Computed values

[DFT-r2SCAN] ordered TiGe0.5Si1.5 [No. 38]: ΔE vs. competing phases = 37 meV per atom, atomisation energy per atom = 5.03 eV per atom, DOS at the Fermi level = 0.21 per eV per atom